Cl3CuNd4O15Te5 in C2, monoclinic by r2SCAN → mean Bader basin volume (Nd) 16.3 Å³, mean Bader basin volume (Cu) 14.8 Å³, mean Bader basin volume (Te) 18.8 Å³, mean Bader basin volume (Cl) 29.3 Å³, mean Bader basin volume (O) 14.4 Å³
Se6Sr5Y in C2/m, monoclinic by r2SCAN+rVV10 → mean Bader basin volume (Sr) 19.3 Å³, mean Bader basin volume (Y) 16.5 Å³, mean Bader basin volume (Se) 38.9 Å³
CrFeNi in I4mm, tetragonal by r2SCAN → mean Bader basin volume (Cr) 10.8 Å³, mean Bader basin volume (Fe) 12.0 Å³, mean Bader basin volume (Ni) 12.9 Å³
LaPt2Ga in P63/mmc by r2SCAN → mean Bader basin volume (La) 21.2 Å³, mean Bader basin volume (Pt) 23.5 Å³, mean Bader basin volume (Ga) 14.8 Å³
FrO4Pu in P4/mmm, tetragonal by r2SCAN+U → mean Bader basin volume (Fr) 38.2 Å³, mean Bader basin volume (Pu) 13.2 Å³, mean Bader basin volume (O) 15.6 Å³
InP2RbSe7 in C2, monoclinic by r2SCAN+rVV10 → mean Bader basin volume (Rb) 30.0 Å³, mean Bader basin volume (In) 16.9 Å³, mean Bader basin volume (P) 15.1 Å³, mean Bader basin volume (Se) 34.7 Å³
C9H9NNaO7PS in P-1, triclinic by r2SCAN+rVV10 → mean Bader basin volume (Na) 8.8 Å³, mean Bader basin volume (C) 7.8 Å³, mean Bader basin volume (P) 4.8 Å³, mean Bader basin volume (O) 17.8 Å³, mean Bader basin volume (N) 10.6 Å³, mean Bader basin volume (H) 5.9 Å³
Fe3GaRh12 in P4/mmm, tetragonal by r2SCAN → mean Bader basin volume (Fe) 9.8 Å³, mean Bader basin volume (Rh) 14.7 Å³, mean Bader basin volume (Ga) 10.8 Å³
LiBiF4 in I41/a by r2SCAN → mean Bader basin volume (Li) 3.1 Å³, mean Bader basin volume (Bi) 15.8 Å³, mean Bader basin volume (F) 14.7 Å³
B4MoNi2 in Immm, orthorhombic by r2SCAN → mean Bader basin volume (Mo) 11.0 Å³, mean Bader basin volume (Ni) 9.3 Å³, mean Bader basin volume (B) 7.2 Å³
C11H13NO3S in P-1, triclinic by r2SCAN+rVV10 → mean Bader basin volume (C) 9.5 Å³, mean Bader basin volume (H) 6.1 Å³, mean Bader basin volume (O) 18.3 Å³, mean Bader basin volume (N) 11.2 Å³, mean Bader basin volume (S) 5.6 Å³
PaSb2Se6Tl2 in C2/m, monoclinic by r2SCAN+rVV10 → mean Bader basin volume (Tl) 31.8 Å³, mean Bader basin volume (Pa) 21.8 Å³, mean Bader basin volume (Sb) 22.2 Å³, mean Bader basin volume (Se) 34.1 Å³